{"formula": "gas-phase reaction HN(CH3)2 + SiCl(OSiH3)3 → HCl + Si(OSiH3)3(N(CH3)2)", "case": "second reactant: a molecular model of a chloride; surface modeled: silica", "xc": "ωB97X-D3(BJ)", "distance between the newly bonded H and Cl atoms in the first product [angstrom]": 1.28, "MBO(H–Cl) for the new bond in the first product": 0.99, "r_Si–N (new bond in product 2) [angstrom]": 1.69, "Mayer bond order of the second product's new silicon–nitrogen bond": 1.21, "Hirshfeld charge q(Si) at the reaction site of product 2 [e]": 0.57}
{"formula": "transition state of the gas-phase reaction HfCp2Cl2 + SiF(OH)(OSiH3)2 → Hf(OSiF(OSiH3)2)Cp2Cl + HCl", "case": "singlet path; second reactant: a molecular model of a silanol beside a fluoride; surface modeled: silica", "xc": "ωB97X-D3(BJ)", "interatomic distance R(H-Cl) of the incipient bond [angstrom]": 1.64, "Mayer bond order between the bond-forming H and Cl atoms": 0.44}
{"formula": "the transition state of the gas-phase reaction WCl5 + Si(NH2)4 → W(NHSi(NH2)3)Cl4 + HCl", "case": "doublet path, step 1 of 2; second reactant: a molecular model of an amino group; surface modeled: silicon nitride", "xc": "ωB97X-V", "remark": "another of the model's groups binds in the highest saddle, which may lie too low", "H-Cl bond distance (bond that forms during the reaction) [angstrom]": 2.09, "Mayer bond order of the H–Cl bond formed in the reaction": 0.19}
{"formula": "transition state for protolytic elimination of HCl from WCl5 + HN(CH3)2 to form W(N(CH3)2)Cl4 in the gas phase", "case": "doublet PES", "xc": "ωB97X-D3(BJ)", "interatomic distance R(H-Cl) of the incipient bond [angstrom]": 1.40, "Mayer bond order between the bond-forming H and Cl atoms": 0.71}
{"formula": "an intermediate of the gas-phase protolysis TaCl5 + N2H4 → Ta(NH2NH)Cl4 + HCl", "case": "singlet, whose only reacting bonds are the old H-N and the new Ta-N", "xc": "ωB97X-D3(BJ)", "H-Cl bond distance (bond that forms during the reaction) [angstrom]": 1.95, "Mayer bond order of the H–Cl bond formed in the reaction": 0.30}
{"formula": "the transition state of the gas-phase silylation SiHCl3 + SiHCl3 → SiHCl2SiCl3 + HCl", "case": "singlet path", "xc": "ωB97X-D3(BJ)", "interatomic distance R(H-Cl) of the incipient bond [angstrom]": 1.66, "Mayer bond order between the bond-forming H and Cl atoms": 0.31}
{"formula": "reactant complex of the gas-phase protolysis ZnCl2 + HN(CH3)2 → Zn(N(CH3)2)Cl + HCl", "case": "spin multiplicity 1", "xc": "ωB97X-D3(BJ)", "H-Cl bond distance (bond that forms during the reaction) [angstrom]": 3.17, "Mayer bond order of the H–Cl bond formed in the reaction": 0.00}
{"formula": "an intermediate of the gas-phase silylation RhCl(CO)2 + SiHCl3 → Rh(SiCl3)(CO)2 + HCl", "case": "singlet, whose only reacting bonds are the old Rh-Cl and the new Rh-Si, off the path", "xc": "ωB97X-D3(BJ)", "H-Cl bond distance (bond that forms during the reaction) [angstrom]": 2.73, "Mayer bond order of the H–Cl bond formed in the reaction": 0.00}
{"formula": "SiCl3 + HCl abstraction channel of the gas-phase H + SiCl4 reaction", "xc": "ωB97X-D3(BJ)", "r_H–Cl (new bond in product 2) [angstrom]": 1.28, "Mayer bond order of the second product's new hydrogen–chlorine bond": 0.99}
{"formula": "TS of SiCl(CH3)3 + Si(OH)(NH2)3 → Si(CH3)3(OSi(NH2)3) + HCl (gas phase)", "case": "singlet path; second reactant: a molecular model of a silanol on nitride; surface modeled: silicon nitride", "xc": "ωB97X-D3(BJ)", "interatomic distance R(H-Cl) of the incipient bond [angstrom]": 2.16, "Mayer bond order between the bond-forming H and Cl atoms": 0.09}
{"formula": "the transition state of the gas-phase protolysis SiCl4 + (CH3)3CNH2 → SiCl3NHC(CH3)3 + HCl", "case": "singlet path", "xc": "ωB97X-D3(BJ)", "interatomic distance R(H-Cl) of the incipient bond [angstrom]": 1.82, "Mayer bond order between the bond-forming H and Cl atoms": 0.34}
{"formula": "transition state for the gas-phase protolysis reaction WCl6 + N2H4 → W(NH2NH)Cl5 + HCl", "case": "reaction path with spin multiplicity 1", "xc": "ωB97X-D3(BJ)", "interatomic distance R(H-Cl) of the incipient bond [angstrom]": 1.62, "Mayer bond order between the bond-forming H and Cl atoms": 0.48}